[DFT (r2SCAN)] GaLaO₃ (space group Imma, no. 74): shear modulus (Hill average) = 66.73 GPa, Young's modulus (Hill average) = 178.7 GPa, Poisson's ratio (Hill average) = 0.339, longitudinal speed of sound in a polycrystal = 6.170 km/s, transverse speed of sound in a polycrystal = 3.044 km/s
[PET-OMat-S (machine-learned potential)] ordered Sr₀.₅Ca₀.₅AuPb (space group P-3m1, no. 164): shear modulus (Hill average) = 19.70 GPa, Young's modulus (Hill average) = 50.55 GPa, elastic constant C11 = 89.71 GPa, elastic constant C12 = 42.73 GPa, elastic constant C13 = 17.11 GPa, elastic constant C33 = 46.62 GPa
[PET-OMat-S (machine-learned potential)] Al₄CoNi₂Ta (space group P4/mmm, no. 123): shear modulus (Hill average) = 66.82 GPa, Young's modulus (Hill average) = 174.2 GPa, elastic constant C11 = 245.7 GPa, elastic constant C12 = 86.82 GPa, elastic constant C13 = 119.0 GPa, elastic constant C33 = 190.2 GPa
[DFT (r2SCAN)] B₂CaSe₄ (space group Cccm, no. 66): shear modulus (Hill average) = 28.79 GPa, Young's modulus (Hill average) = 71.14 GPa, Poisson's ratio (Hill average) = 0.235, longitudinal speed of sound in a polycrystal = 4.432 km/s, transverse speed of sound in a polycrystal = 2.607 km/s
[SevenNet-l3i5 (machine-learned potential)] CrCu₄ (space group I4/m, no. 87): shear modulus (Hill average) = 35.39 GPa, Young's modulus (Hill average) = 97.36 GPa, elastic constant C11 = 169.8 GPa, elastic constant C12 = 110.3 GPa, elastic constant C13 = 114.3 GPa, elastic constant C33 = 154.9 GPa
[PET-OMat-S (machine-learned potential)] CoFe₂Ni₃ (space group P2/m, no. 10): shear modulus (Hill average) = 83.82 GPa, Young's modulus (Hill average) = 217.4 GPa, Poisson's ratio (Hill average) = 0.297, longitudinal speed of sound in a polycrystal = 5.788 km/s, transverse speed of sound in a polycrystal = 3.112 km/s, elastic Debye temperature = 463.9 K
[MACE-MPA-0 (machine-learned potential)] AgMoNb₂Ru₄ (space group P4/mmm, no. 123) (remark: doubtful: it relaxed to a cell whose proportions differ from the given one's by over 8%): shear modulus (Hill average) = 71.19 GPa, Young's modulus (Hill average) = 194.5 GPa, elastic constant C11 = 335.2 GPa, elastic constant C12 = 163.6 GPa, elastic constant C13 = 225.2 GPa, elastic constant C33 = 280.6 GPa
[MACE-MPA-0 (machine-learned potential)] AsCuNpO (space group P4/nmm, no. 129): shear modulus (Hill average) = 45.26 GPa, Young's modulus (Hill average) = 117.3 GPa, elastic constant C11 = 177.4 GPa, elastic constant C12 = 49.62 GPa, elastic constant C13 = 76.60 GPa, elastic constant C33 = 112.4 GPa
[MACE-MPA-0 (machine-learned potential)] Co₂MnNi₅ (space group Cmmm, no. 65): shear modulus (Hill average) = 98.80 GPa, Young's modulus (Hill average) = 252.5 GPa, Poisson's ratio (Hill average) = 0.278, longitudinal speed of sound in a polycrystal = 6.088 km/s, transverse speed of sound in a polycrystal = 3.378 km/s, elastic Debye temperature = 501.0 K
[PET-MAD-S 1.6 (machine-learned potential)] Nb₂PdSe₄ (space group C2/m, no. 12): shear modulus (Hill average) = 29.34 GPa, Young's modulus (Hill average) = 78.43 GPa, Poisson's ratio (Hill average) = 0.337, longitudinal speed of sound in a polycrystal = 4.072 km/s, transverse speed of sound in a polycrystal = 2.021 km/s, elastic Debye temperature = 248.4 K
[PET-OMAD-S (machine-learned potential)] Pb7SnS6Se2 (space group C2/m): shear modulus (Hill average) = 25.14 GPa, Young's modulus (Hill average) = 65.00 GPa, Poisson's ratio (Hill average) = 0.293, longitudinal speed of sound in a polycrystal = 3.354 km/s, transverse speed of sound in a polycrystal = 1.815 km/s, elastic Debye temperature = 203.3 K
[PET-OMat-S (machine-learned potential)] BaGd₂S₃ (space group C2/m, no. 12): shear modulus (Hill average) = 37.20 GPa, Young's modulus (Hill average) = 93.67 GPa, highest zone-centre vibration of the computed cell = 259.2 cm⁻¹, Poisson's ratio (Hill average) = 0.259, longitudinal speed of sound in a polycrystal = 4.351 km/s, transverse speed of sound in a polycrystal = 2.482 km/s
[SevenNet-l3i5 (machine-learned potential)] C₅NbZr₄ (space group I4/m, no. 87): shear modulus (Hill average) = 153.4 GPa, Young's modulus (Hill average) = 377.1 GPa, elastic constant C11 = 467.6 GPa, elastic constant C12 = 124.4 GPa, elastic constant C13 = 106.6 GPa, elastic constant C33 = 476.5 GPa
[SevenNet-0 (machine-learned potential)] AlCd₄O₇Sc (space group P6₃/mmc, no. 194): shear modulus (Hill average) = 25.10 GPa, Young's modulus (Hill average) = 70.30 GPa, elastic constant C11 = 145.6 GPa, elastic constant C12 = 94.18 GPa, elastic constant C13 = 96.12 GPa, elastic constant C33 = 207.6 GPa
[PET-OMat-S (machine-learned potential)] CoNi₄Pd (space group Pm, no. 6): shear modulus (Hill average) = 85.29 GPa, Young's modulus (Hill average) = 222.5 GPa, Poisson's ratio (Hill average) = 0.305, longitudinal speed of sound in a polycrystal = 5.648 km/s, transverse speed of sound in a polycrystal = 2.994 km/s, elastic Debye temperature = 439.6 K
[rigid-ion Morse (force field)] β-Al₂O₅Ti (remark: doubtful: it relaxed to a cell whose proportions differ from the given one's by over 8%): shear modulus (Hill average) = 86.97 GPa, Young's modulus (Hill average) = 225.6 GPa, Poisson's ratio (Hill average) = 0.297, longitudinal speed of sound in a polycrystal = 9.034 km/s, transverse speed of sound in a polycrystal = 4.854 km/s, elastic Debye temperature = 743.5 K [measured: Young's modulus 18 GPa (300 to 1260 K, mean over range, likely microcracked ceramic), Poisson's ratio 0.2]
[PET-OMat-S (machine-learned potential)] CoLi₇ (space group Fm-3m, no. 225) (remark: not the ground state): shear modulus (Hill average) = 6.87 GPa, Young's modulus (Hill average) = 18.16 GPa, elastic constant C11 = 20.73 GPa, elastic constant C12 = 15.01 GPa, elastic constant C44 = 12.19 GPa, Poisson's ratio (Hill average) = 0.321
[EAM (force field)] Au₃Cu (space group I4/mmm, no. 139): shear modulus (Hill average) = 24.02 GPa, Young's modulus (Hill average) = 69.42 GPa, energy relative to the Pm-3m structure = -4.27 meV/atom, Poisson's ratio (Hill average) = 0.445
[DFT-PBEsol] In₆Se₅ (space group C2/m, no. 12): shear modulus (Hill average) = 6.76 GPa, Young's modulus (Hill average) = 19.25 GPa, Poisson's ratio (Hill average) = 0.425, longitudinal speed of sound in a polycrystal = 2.836 km/s, transverse speed of sound in a polycrystal = 1.027 km/s, elastic Debye temperature = 117.9 K
[DFT (LDA)] Fe₃GaTl₂ (space group P4/mmm, no. 123): shear modulus (Hill average) = 35.02 GPa, Young's modulus (Hill average) = 95.09 GPa, elastic constant C11 = 138.8 GPa, elastic constant C12 = 106.0 GPa, elastic constant C13 = 92.08 GPa, elastic constant C33 = 145.7 GPa
[MACE-MPA-0 (machine-learned potential)] AlFeRu₂ (space group Fm-3m, no. 225) (remark: not the ground state): shear modulus (Hill average) = 114.8 GPa, Young's modulus (Hill average) = 295.6 GPa, elastic constant C11 = 360.6 GPa, elastic constant C12 = 166.5 GPa, elastic constant C44 = 128.5 GPa, Poisson's ratio (Hill average) = 0.287
[PET-OMAD-S (machine-learned potential)] Mg₄Se₅Y (space group I4/mmm, no. 139): shear modulus (Hill average) = 37.20 GPa, Young's modulus (Hill average) = 92.60 GPa, elastic constant C11 = 114.3 GPa, elastic constant C12 = 48.12 GPa, elastic constant C13 = 26.85 GPa, elastic constant C33 = 113.2 GPa
[DFT (r2SCAN)] AsCCr₄Zn₂ (space group P-3m1, no. 164) (remark: doubtful): shear modulus (Hill average) = 47.39 GPa, Young's modulus (Hill average) = 119.5 GPa, elastic constant C11 = 141.8 GPa, elastic constant C12 = 61.62 GPa, elastic constant C13 = 51.02 GPa, elastic constant C33 = 139.2 GPa
[PET-OMAD-S (machine-learned potential)] ordered HgGe₀.₅Si₀.₅As₂ (space group Aem2, no. 39): shear modulus (Hill average) = 23.54 GPa, Young's modulus (Hill average) = 62.48 GPa, highest zone-centre vibration of the computed cell = 388.2 cm⁻¹, energy relative to the I-4 order = 35.60 meV/atom, Poisson's ratio (Hill average) = 0.327, longitudinal speed of sound in a polycrystal = 3.687 km/s